Computed values

r²SCAN run on stannite-type GaZn2CuS4 finished: theoretical density = 4.27 g cm⁻³, formation energy ΔEcp relative to the most competing phases = 3 meV per atom, atomization energy per atom = 3.53 eV/atom
r²SCAN run on Nb3AsTe3 in No. 176 finished: theoretical density = 7.16 g cm⁻³, formation energy ΔEcp relative to the most competing phases = -13 meV per atom, atomization energy per atom = 4.78 eV/atom, Fermi-level density of states = 0.35 per eV per atom